Calculated properties

ordered Cd0.5Zn0.5Te (I-42d) by r²SCAN+rVV10 => theoretical Kane energy EP of the lowest direct interband transition 13.52 eV